Calculated properties

formula & case & functional & remark & work function shift relative to the uncoated surface [eV] \\
\hline
bare Ta(110) & ordered monolayer of the phosphonic acid C2H7O3P (R-PO(OH)2 → RPO3H* + ½ H2, R = ethyl), 3.72 molecules per nm², 2 per cell & rev-vdW-DF2 & this kind of calculation missed its lab check; such changes were mostly too negative & -2.87 \\